With LAK on r2SCAN geometries, we obtain for a Ga atom (bonded to 4 O; 3.97 Å from the defect) at an O vacancy holding one H (charge +1; as H on metal; the missing O was bonded to 2 Ga and 1 Zn; nearest metals Ga at 1.7 Å, Zn at 1.9 Å, Ga at 2.1 Å, Ga at 2.9 Å and In at 3.5 Å) in amorphous In-Ga-Zn-O (In:Ga:Zn = 1:3:2) (remark: such values missed their lab check; a learned potential made the glass; the sign means little, as η is near 1) a quadrupole coupling C_Q of ⁷¹Ga of -14.7 MHz.
With harmonic transition-state theory on r2SCAN+rVV10//rev-vdW-DF2, we obtain for Ni(111): N2* → 2 N* (remark: the same calculation in rev-vdW-DF2 missed its lab check on barriers) a log10 of the forward rate constant in s⁻¹ (200 °C) of -10.0, a log10 of the forward rate constant in s⁻¹ (300 °C) of -6.3, a log10 of the forward rate constant in s⁻¹ (400 °C) of -3.6, a log10 of the backward rate constant in s⁻¹ (300 °C, per site at unit coverages) of -3.7 and a log10 of the reaction probability per collision from the gas (300 °C) of -16.7.
With rev-vdW-DF2//r2SCAN+rVV10, we obtain for the removal of one surface atom as H2O(g) on F-containing amorphous HfO2 (restructured, HF uptake of 1.7 molecules nm⁻²) (1.20 nm² cell) (remark: not checked against measurements; a rebuilt layer, which a real surface needn't reach; an upper bound; one patch of a glass that a learned potential made) a removal energy (at the easiest site found, with any ligands taken from the surface) of 1.23 eV.
With r2SCAN+rVV10, we obtain for a C atom (in C4H11N2, which has no bond to the surface; bonded to 3 H and N; one of 2 alike) of reacted N,N'-dimethylacetamidine (turned into C4H11N2 (with H from the slab, with no bond to the surface)) on α-cristobalite SiO2(101) surface with 4.9 single silanol groups per nm² (coverage 0.61 per nm²) (remark: other products may be lower) a bond length C-H of 1.09 Å, a bond length C-N of 1.45 Å and a height above the adsorbate-free surface's top heavy atom of 1.2 Å.
Calculations on the reaction [C4H7O]* + Ru(dmbd)(CO)3 → [C4H7O]Ru(dmbd)(CO)2* + CO (Ru(dmbd)(CO)3 = tricarbonyl(2,3-dimethylbutadiene)ruthenium) at a full inhibitor layer of butanal (bound by butanal → C4H7O* + ½ H2; 3.8 per nm²), less one molecule per cell, on clean (0001) facet of Ru (1.57 nm² cell) with r2SCAN+rVV10 (remark: a spectator ligand has slipped on or left its metal) yield a Bader charge of the reacting O atom at the transition state of -1.13 e, a Bader charge of the reacting Ru atom at the transition state of 0.84 e and a Bader charge of the reacting C atom at the transition state of 1.17 e.
With DFT (r2SCAN), we obtain for a peroxide O-O dimer (self-trapped holes, defect charge +2) in amorphous In-Zn-O (1:2 In:Zn) (on atoms within a few Å of an O site at the top of the valence band, originally bonded to Zn at 1.93 Å, Zn at 1.97 Å, Zn at 2.00 Å, Zn at 2.03 Å) (remark: a learned potential made the glass; not checked against measurements, and a related check on crystals missed; one site in one model; the holes would rather be in the valence band) a transition level below conduction band (+2/0) of 1.42 eV and a transition level above valence band (+2/0) of -0.31 eV.
Calculations on the aqueous cleavage of the Si-Si bond of SiH2(OH)-SiH3 (a cluster model of silicon) by OH⁻ (3 further explicit waters, etchant at 1 mol/L, associative path) with ωB97M-V/SMD//B3LYP-D4 (remark: this method missed its lab check) yield a Gibbs energy of the product complex relative to the separated reactants (25 °C) of -115.0 kJ/mol.
With PBEsol ΔSCF on r2SCAN+rVV10 geometries, we obtain for an O atom (bonded to C, and to Ge of the surface; accepting an H bond from O) of intact adsorbed acetylacetone (enol) on bare Ge(100), with buckled dimers (p(2×2)) (coverage 0.78 per nm²) a core-level O 1s binding energy (from the vacuum level of the adsorbate-free surface, calibrated to one measured line) of 536.09 eV.
Calculations on an O atom (of a hydroxyl; neighbours Zn at 2.08 Å (which has 4 O), In at 2.20 Å (5 O), In at 2.21 Å (6 O); H at 0.975 Å; 0.98 Å from the defect) at interstitial H (charge -1; as a hydroxyl; nearest metals In at 2.5 Å, Zn at 2.5 Å, In at 2.8 Å, Ga at 2.9 Å and In at 3.0 Å) in low-density a-InGaZnO4 (ρ = 4.75 g/cm³) with LAK ΔSCF on r2SCAN geometries (remark: a learned potential made the glass; metals trap two of the electrons, and in HSE06 such forms are almost never as stable as charge +1; without the cell's charged background, about 0.2 eV higher per unit of positive charge) yield a core-level O 1s binding-energy shift (relative to its element's mean in the defect-free film) of 1.75 eV.
Calculations on 2H-WS2 (P63/mmc) with Nb on 3.12% of the W sites (5.7×10²⁰ cm⁻³) (bulk layered crystal, periodic array of neutral dopants, at the undoped r2SCAN+rVV10 lattice, no spin-orbit coupling) with r2SCAN on r2SCAN+rVV10 geometries (remark: not checked against measurements) yield an energy of the conduction valley at 0.25 of the way from K to H relative to the band edge (undoped host) of 0.168 eV and a change on doping in the energy of the conduction valley at 0.25 of the way from K to H relative to the band edge of 0.014 eV.
With HSE06 on r2SCAN geometries, we obtain for a Ga atom (bonded to 5 O; 2.95 Å from the defect) at interstitial H (charge +1; as a hydroxyl; nearest metals In at 2.7 Å, In at 2.7 Å, In at 2.9 Å, Ga at 2.9 Å and In at 3.0 Å) in amorphous In-Ga mixed oxide with a molar In-to-Ga ratio of 1:1 (remark: such values missed their lab check; a learned potential made the glass) a quadrupole coupling C_Q of ⁷¹Ga of 19.8 MHz.
With ωB97M-V/SMD//B3LYP-D4 with 12 explicit outer waters, we obtain for [Cr(NO3)(H2O)5]²⁺ dissolved in water (octahedral, quartet, ligand bound by 1 O; ligand, in any protonation state: nitrate) a total intrinsic atomic orbital charge on the outer waters of 0.70 e.
Calculations on O solute at the fcc Ir Σ5 (001) twist grain boundary (substituting on the most compressed Ir site, one solute atom per 0.74 nm²) with DFT (r2SCAN) (remark: this method missed its lab check; the solute relaxes over 1 Å off that site) yield a segregation energy from a substitutional site in bulk Ir (negative if bound) of -0.13 eV.
With ωB97X-D3(BJ), we obtain for gaseous ZnCl(OtBu)⁻ (doublet, anion of: (tert-butoxo)chlorozinc) a Hirshfeld charge on the Zn atom of 0.08 e, a Hirshfeld charge on the Cl atom of -0.49 e, a Hirshfeld charge on the tert-butoxo ligand of -0.59 e, a Hirshfeld spin population on the Zn atom of 0.83, a Hirshfeld spin population on the Cl atom of 0.09 and a Hirshfeld spin population on the tert-butoxo ligand of 0.07.
Calculations on MeOH adsorbed on Si0.5Ge0.5(100)-(2×1), with one H on each dimer atom (coverage 0.82 per nm², intact) with HSE06-D3//r2SCAN+rVV10 (remark: not checked against measurements; one random arrangement of the alloy) yield an adsorption energy (negative if bound) of -0.30 eV.
With ωB97X-D3(BJ), we obtain for the product complex of the gas-phase silylation Pt(acac)2 + Si2H6 → Pt(SiH3)(acac) + SiH3OC(CH3)(CHC(CH3)(O)) (singlet; acac: acetylacetonate) an entropy at 298 K and 1 bar relative to the separated reactants of -147.3 J/(mol K), a Pt-Si distance (additional bond between the two reactants) of 2.27 Å, a Pt-Si Mayer bond order (additional bond between the two reactants) of 0.89, a Pt-H distance (additional bond between the two reactants) of 1.62 Å, a Pt-H Mayer bond order (additional bond between the two reactants) of 0.56 and a total Hirshfeld charge on the first reactant's atoms of -0.08 e.